second transition-state structure of H3PO4-mediated Y-O bond rupture in aqueous Y(OH)2(H2O)-OSi(OH)3 (Y silicate cluster), 3 further explicit waters, etchant at 1 mol/L, a path on which the metal first binds the new group; at this point: Y-O forms | ωB97M-V/SMD//B3LYP-D4 | Wiberg bond index (WBI) for the Y-O bond to the departing group: 0.62 | charge of the central Y in Knizia's intrinsic atomic orbital scheme: 1.49 e | IAO charge on the leaving O: -1.01 e | bond order (Wiberg) of the nascent Y–O bond: 0.10
the third transition state in the aqueous cleavage of the Y-O bond of YF2(H2O)-OY(OH)2(H2O) (a cluster model of Y2O3) by H3PO4, 3 further explicit waters, etchant at 1 mol/L, a path on which the metal first binds the new group; at this point: Y-O breaks | ωB97M-V/SMD//B3LYP-D4 | Wiberg bond index (WBI) for the Y-O bond to the departing group: 0.09 | charge of the central Y in Knizia's intrinsic atomic orbital scheme: 1.48 e | IAO charge on the leaving O: -0.84 e